DFT results

Y3Sc2AlN6 [P3m1] / PET-OMat-S (machine-learned potential) (remark: without LO-TO splitting) / highest zone-center phonon 612 cm-1
PdPtAg10 [C2/m] / r2SCAN meta-GGA / calculated band gap 0.00 eV